{"formula": "underdense amorphous InGaZnO4 of density 5.24 g/cm³", "case": "Zn atom (bonded to 4 O; 3.80 Å from the defect) at interstitial H (charge -1; as H on metal; nearest metals Zn at 1.8 Å, In at 1.9 Å, In at 2.8 Å, Ga at 2.8 Å and In at 3.1 Å)", "xc": "DFT-r2SCAN", "remark": "not checked against measurements; a learned potential made the glass; usually not the lowest form at this charge; without the cell's charged background, about 0.2 eV higher per unit of positive charge; with the core hole its sign may differ", "ΔEB(Zn 1s, initial state) with respect to the pristine-film Zn average [eV]": 0.07, "Zn 1s binding energy shift in the initial-state approximation, relative to the same atom without the defect [eV]": -0.04}
{"formula": "amorphous multicomponent oxide with In, Ga and Zn cations in a mole ratio of 2:1:1", "case": "Zn atom (bonded to 4 O; 3.66 Å from the defect) at an O vacancy holding one H (charge +1; as H on metal; the missing O was bonded to 3 In and 1 Zn; nearest metals Zn at 1.9 Å, In at 2.1 Å, In at 2.5 Å, In at 2.6 Å and Zn at 3.5 Å)", "xc": "DFT-r2SCAN", "remark": "not checked against measurements; a learned potential made the glass; without the cell's charged background, about 0.2 eV higher per unit of positive charge; with the core hole its sign may differ", "ΔEB(Zn 1s, initial state) with respect to the pristine-film Zn average [eV]": -0.25, "Zn 1s binding energy shift in the initial-state approximation, relative to the same atom without the defect [eV]": 0.21}
{"formula": "amorphous multicomponent oxide with In, Ga and Zn cations in a mole ratio of 1:2:1", "case": "Zn atom (bonded to 4 O; 3.87 Å from the defect) at interstitial H (charge +1; as a hydroxyl; nearest metals Zn at 2.4 Å, In at 2.6 Å, In at 2.6 Å, Ga at 2.9 Å and Ga at 3.0 Å)", "xc": "DFT-r2SCAN", "remark": "not checked against measurements; a learned potential made the glass; without the cell's charged background, about 0.2 eV higher per unit of positive charge; with the core hole its sign may differ", "ΔEB(Zn 1s, initial state) with respect to the pristine-film Zn average [eV]": -0.09, "Zn 1s binding energy shift in the initial-state approximation, relative to the same atom without the defect [eV]": 0.34}
{"formula": "amorphous multicomponent oxide with In, Ga and Zn cations in a mole ratio of 2:1:3", "case": "Zn atom (neighbours O at 1.98, 2.00 and 2.02 Å; H at 1.59 Å; nearest metal In at 2.87 Å; 1.59 Å from the defect) at an O vacancy holding one H (charge +1; as H on metal; the missing O was bonded to 1 In and 2 Zn; nearest metals Zn at 2.0 Å, Zn at 2.2 Å, In at 2.5 Å, Zn at 3.0 Å and In at 3.1 Å)", "xc": "DFT-r2SCAN", "remark": "not checked against measurements; a learned potential made the glass; without the cell's charged background, about 0.2 eV higher per unit of positive charge; with the core hole its sign may differ", "ΔEB(Zn 1s, initial state) with respect to the pristine-film Zn average [eV]": 0.75, "Zn 1s binding energy shift in the initial-state approximation, relative to the same atom without the defect [eV]": -0.50}
{"formula": "amorphous multicomponent oxide with In, Ga and Zn cations in a mole ratio of 1:3:2", "case": "Zn atom (bonded to 4 O; 3.23 Å from the defect) at an O vacancy holding one H (charge -1; as H on metal; the missing O was bonded to 2 In and 1 Ga; nearest metals Ga at 1.8 Å, In at 1.8 Å, In at 2.0 Å, Ga at 3.2 Å and Ga at 3.2 Å)", "xc": "DFT-r2SCAN", "remark": "not checked against measurements; a learned potential made the glass; it may ionize in a larger cell; metals trap two of the electrons, and in HSE06 such forms are almost never as stable as charge +1; without the cell's charged background, about 0.2 eV higher per unit of positive charge; with the core hole its sign may differ", "ΔEB(Zn 1s, initial state) with respect to the pristine-film Zn average [eV]": 0.17, "Zn 1s binding energy shift in the initial-state approximation, relative to the same atom without the defect [eV]": 0.01}
{"formula": "amorphous multicomponent oxide with In, Ga and Zn cations in a mole ratio of 1:1:2", "case": "Zn atom (bonded to 4 O; 3.26 Å from the defect) at an O vacancy holding one H (charge +1; as H on metal; the missing O was bonded to 1 Ga and 2 Zn; nearest metals Ga at 1.8 Å, Zn at 2.0 Å, Zn at 2.5 Å, Zn at 3.5 Å and Zn at 3.7 Å)", "xc": "DFT-r2SCAN", "remark": "not checked against measurements; a learned potential made the glass; without the cell's charged background, about 0.2 eV higher per unit of positive charge; with the core hole its sign may differ", "ΔEB(Zn 1s, initial state) with respect to the pristine-film Zn average [eV]": 0.28, "Zn 1s binding energy shift in the initial-state approximation, relative to the same atom without the defect [eV]": 0.04}
{"formula": "amorphous GaZnO_x (Ga/Zn = 1/1)", "case": "Zn atom (bonded to 4 O; 2.41 Å from the defect) at interstitial H (charge -1; as H on metal; nearest metals Ga at 1.6 Å, Zn at 2.4 Å, Ga at 3.0 Å, Ga at 3.2 Å and Zn at 3.3 Å)", "xc": "DFT-r2SCAN", "remark": "not checked against measurements; a learned potential made the glass; usually not the lowest form at this charge; without the cell's charged background, about 0.2 eV higher per unit of positive charge; with the core hole its sign may differ", "ΔEB(Zn 1s, initial state) with respect to the pristine-film Zn average [eV]": 0.35, "Zn 1s binding energy shift in the initial-state approximation, relative to the same atom without the defect [eV]": -0.07}
{"formula": "amorphous In-Ga-Zn oxide (In:Ga:Zn = 5:1:3)", "case": "Zn atom (bonded to 4 O; to 5 O without the defect; 2.19 Å from the defect) at an O vacancy holding one H (charge +1; as H on metal; the missing O was bonded to 3 In and 1 Zn; nearest metals In at 2.0 Å, In at 2.2 Å, Zn at 2.2 Å, In at 2.7 Å and In at 3.5 Å)", "xc": "DFT-r2SCAN", "remark": "not checked against measurements; a learned potential made the glass; without the cell's charged background, about 0.2 eV higher per unit of positive charge; with the core hole its sign may differ", "ΔEB(Zn 1s, initial state) with respect to the pristine-film Zn average [eV]": 0.21, "Zn 1s binding energy shift in the initial-state approximation, relative to the same atom without the defect [eV]": 0.32}
{"formula": "amorphous In-Zn oxide (In:Zn = 1:5)", "case": "Zn atom (bonded to 4 O; 3.99 Å from the defect) at an O vacancy (charge +2; the missing O was bonded to 4 Zn; nearest metals Zn at 2.1 Å, Zn at 2.5 Å, Zn at 2.6 Å, Zn at 2.7 Å and Zn at 3.7 Å)", "xc": "DFT-r2SCAN", "remark": "not checked against measurements; a learned potential made the glass; includes a lasting rearrangement of the glass; without the cell's charged background, about 0.2 eV higher per unit of positive charge; with the core hole its sign may differ", "ΔEB(Zn 1s, initial state) with respect to the pristine-film Zn average [eV]": 0.18, "Zn 1s binding energy shift in the initial-state approximation, relative to the same atom without the defect [eV]": -0.01}
{"formula": "amorphous InZnO_x (In/Zn = 2/1)", "case": "Zn atom (bonded to 4 O; 3.45 Å from the defect) at an O vacancy (charge +2; the missing O was bonded to 3 In; nearest metals In at 2.2 Å, In at 2.4 Å, In at 2.6 Å, In at 3.2 Å and Zn at 3.3 Å)", "xc": "DFT-r2SCAN", "remark": "not checked against measurements; a learned potential made the glass; without the cell's charged background, about 0.2 eV higher per unit of positive charge; with the core hole its sign may differ", "ΔEB(Zn 1s, initial state) with respect to the pristine-film Zn average [eV]": -0.04, "Zn 1s binding energy shift in the initial-state approximation, relative to the same atom without the defect [eV]": 0.10}
{"formula": "amorphous InZnO_x (In/Zn = 1/3)", "case": "Zn atom (bonded to 3 O and 1 H; to 4 O without the defect; 1.73 Å from the defect) at interstitial H (charge -1; as H on metal; nearest metals Zn at 1.6 Å, Zn at 1.7 Å, Zn at 2.6 Å, Zn at 2.6 Å and Zn at 2.8 Å)", "xc": "DFT-r2SCAN", "remark": "not checked against measurements; a learned potential made the glass; usually not the lowest form at this charge; includes a lasting rearrangement of the glass; without the cell's charged background, about 0.2 eV higher per unit of positive charge; with the core hole its sign may differ", "ΔEB(Zn 1s, initial state) with respect to the pristine-film Zn average [eV]": 0.17, "Zn 1s binding energy shift in the initial-state approximation, relative to the same atom without the defect [eV]": 0.41}
{"formula": "amorphous multicomponent oxide with In, Ga and Zn cations in a mole ratio of 1:1:4", "case": "Zn atom (bonded to 3 O; to 4 O without the defect; 2.36 Å from the defect) at an O vacancy holding one H (charge -1; as H on metal; the missing O was bonded to 1 Ga and 3 Zn; nearest metals Ga at 1.7 Å, Zn at 2.0 Å, Zn at 2.5 Å, Zn at 2.6 Å and Zn at 3.3 Å)", "xc": "DFT-r2SCAN", "remark": "not checked against measurements; a learned potential made the glass; it may ionize in a larger cell; metals trap two of the electrons, and in HSE06 such forms are almost never as stable as charge +1; includes a lasting rearrangement of the glass; without the cell's charged background, about 0.2 eV higher per unit of positive charge; with the core hole its sign may differ", "ΔEB(Zn 1s, initial state) with respect to the pristine-film Zn average [eV]": 0.87, "Zn 1s binding energy shift in the initial-state approximation, relative to the same atom without the defect [eV]": 0.93}